DD-RSH-CAM predicts that the Sc_Mg defect in magnesium zinc selenide (MgZnSe2) [P-4m2, no. 115] (alloy with an ordered atomic arrangement) has a nearest-neighbour distance d_NN of Sc (neighbour: Se), charge +1 of 2.56 Å, a displacement of Sc from the lattice site in charge state +1 of 0.01 Å, a nearest-neighbour distance d_NN of Sc (neighbour: Se), charge 0 of 2.63 Å and a displacement of Sc from the lattice site in charge state 0 of 0.01 Å.